{"formula": "LaB6", "sg": "No. 221", "xc": "GGA-PBEsol", "Poisson's ratio (Hill average)": 0.205, "longitudinal speed of sound in a polycrystal [km/s]": 8.627, "transverse speed of sound in a polycrystal [km/s]": 5.257, "elastic Debye temperature [K]": 800.7, "measured": "Poisson's ratio = 0.2, Debye temperature = 491 K (single crystal, overall value for both sublattices, single-crystal X-ray diffraction)"}
{"formula": "rhombohedral perovskite LaAlO3", "xc": "r²SCAN", "Poisson's ratio (Hill average)": 0.313, "longitudinal speed of sound in a polycrystal [km/s]": 6.969, "transverse speed of sound in a polycrystal [km/s]": 3.633, "elastic Debye temperature [K]": 546.1}